{"compound": "LaPt2Au3", "space_group": "Imm2", "method": "r2SCAN", "electric field gradient (EFG) Vzz at lanthanum nuclei [×10²¹ V/m²]": 1.85, "EFG asymmetry (La)": 0.79, "La NQCC (absolute value) [MHz]": 9.22, "highest nuclear quadrupole resonance frequency of lanthanum [MHz]": 1.84}
{"compound": "Mg5Zn2In4", "space_group": "Pbam", "method": "r2SCAN", "electric field gradient (EFG) Vzz at zinc nuclei [×10²¹ V/m²]": -1.95, "EFG asymmetry (Zn)": 0.93, "Zn NQCC (absolute value) [MHz]": 5.76, "highest nuclear quadrupole resonance frequency of zinc [MHz]": 1.54}